Computed values

compound & space group & system & functional & strain energy per atom [meV atom⁻¹] & tension-positive uniaxial stress [GPa] \\
\hline
GaO$_6$Sr$_2$Ta & I4/m & -3% strain along the [001] axis, no transverse cell relaxation & DFT-PBEsol & 11.79 & -10.49 \\